Simulation summary

Experiment gives MnFe2O4 (spinel, Fd-3m) a saturation moment per atom of 0.657 μB (approximate). When manganous ferrite in #216 is calculated with DFT-HSE06, the net spin moment is 1.43 Bohr magnetons per atom.
We ran DFT-PBE on VMo2TaC4 in #160 and found that its atomic volume is 10.3 Å³ per atom.
When ScBN2 in #160 is calculated with DFT-PBE, the atomic volume is 10.1 Å³ per atom.
When HfZrO4 in I41/a is calculated with MACE-MPA-0+D3(BJ) (machine-learned potential), the energy per atom referenced to the C2/m structure is -23.74 meV per atom.
We ran PET-OMat-S (machine-learned potential) on B4N3P in Cm and found that its θD from the mean sound velocity is 1434 K.
When Ge3SiO8 in #12 (+1% strain applied along the [001] axis) is calculated with HSE06@PBE, the theoretical band gap Eg is 4.26 eV.
We ran GFN1-xTB (tight binding) on titanium in #229 and found that its ΔE vs. HCP is 132.6 meV per atom.
When MoWS2Se2 in #187 is calculated with DFT-r2SCAN (remark: doubtful), the average electron effective mass is 0.50 m0.
When Sr2In2AlPb in P3m1 is calculated with DFT-PBE, the electronic DOS in a window of about ±0.2 eV centered on the Fermi energy is 0.544 states/eV per atom.
We ran HSEsol on a 2D slab of iridium tribromide and found that its electron affinity is 3.49 eV.
We ran DFT (LDA) on CuAu-ordered GaAlN2 (-3% strain applied along the [001] axis) and found that its atomic volume is 10.6 Å³ per atom.
We ran DFT-PBEsol on HfTi4V2N7 in #160 (-0.75% (0001) biaxial strain) and found that its theoretical band gap Eg is 0.00 eV.
Measurements on CaS (Fm-3m) find a band gap of 4.41 eV. We ran GW (G0W0 from PBE) on CaS in P63/mmc and found that its theoretical band gap Eg is 4.41 eV.
We ran DFT-HSE06 on a 2D slab of Ga2In2SeTe5 and found that its theoretical smallest valence-to-conduction band gap at the same k-point is 0.968 eV.
When Fe2Pt3Ni3 in Cmmm (at 20 GPa) is calculated with EAM (force field), the atomic volume is 11.1 Å³ per atom.
Measurements on unstrained LaAlO3 (perovskite, R-3c) find a = 3.78 Å and a density of 6.532 g/cm³ (from unit-cell volume). When rhombohedral lanthanum aluminium oxide in #167 (-0.8% (0001) biaxial strain) is calculated with DFT-PBE, the a is 5.368 Å, the lattice constant c is 13.23 Å, the ρ is 6.453 g cm⁻³, the mean nearest-neighbour distance is 2.027 Å, the d_min(O–first shell) is 1.912 Å and the longest O–neighbour distance in the first coordination sphere is 1.912 Å.